DFT results

formula, symmetry, system, functional, remark, result
HfSiO₄, I4₁/amd, "interstitial Zr (Zrᵢ) diffusion, path: the lowest for long-range travel along one line, charge +2", DFT (r2SCAN), not checked against measurements, "lowest principal value of the migration dipole tensor, P_saddle − ⟨P_ground⟩ with the ground state averaged over its orientations (positive when it dilates the lattice) -4.5 eV; middle eigenvalue of ΔP = P_saddle − ⟨P_ground state⟩, with ⟨ ⟩ the average over orientations (positive for lattice expansion) 2.5 eV; highest principal value of the activation elastic dipole tensor (saddle point minus orientation-averaged ground state, positive for expansion) 10.2 eV"
Si3N4 on the polar faces of GaN, -, Ga atom (bonded to 3 N at 1.87 to 1.88 Å and 1 H at 1.93 Å; bonded to the added H; 3.3 Å into the GaN from the interface at the N face (000-1) of GaN) at interstitial H (charge +1; 5.2 Å into the GaN from the interface at the N face (000-1) of GaN) in a stack, PBEsol ΔSCF on HSE06 geometries, atoms' shifts narrowly missed their lab check; one small model of the interface, "Ga 2p BE shift vs. the same atom without the defect 1.21 eV; Ga 2p chemical shift due to initial-state effects, relative to the same atom in the defect-free system 1.34 eV; final-state contribution to the Ga 2p core-level shift relative to the same atom without the defect -0.13 eV"